Simulation summary

* hydroxylated wurtzite ZnO(0001), with 5.6 bridging OH per nm², surface Zn atom (bonded to 3 O; 1.5 Å below the adsorbate-free surface's top heavy atom) beside intact adsorbed MoF6, coverage 0.92 per nm²: HSE06 ΔSCF on r²SCAN+rVV10 geometries (remark: its lab check passed, but had no case like this; the slab has an unscreened polarization field; partly dissociated, with a bond stretched by over 18%; the slab's own field lowers the top's lines by roughly 0.2 eV against the substrate's; a bond of the surface opens) core-level Zn 2p3/2 binding-energy shift (relative to the substrate's own line) 1.18 eV